Computed values

compound & space group & system & functional & remark & substitution energy [eV] \\
\hline
Ta2CN & No. 36 & point defect S_N, 1 of 8 replaced & GGA-PBEsol & - & 1.14 \\
LaMnGe & No. 129 & point defect Sn_Ge, 1 of 8 replaced & r2SCAN+rVV10 & doubtful: it includes the strain energy of another functional's geometry & 0.30 \\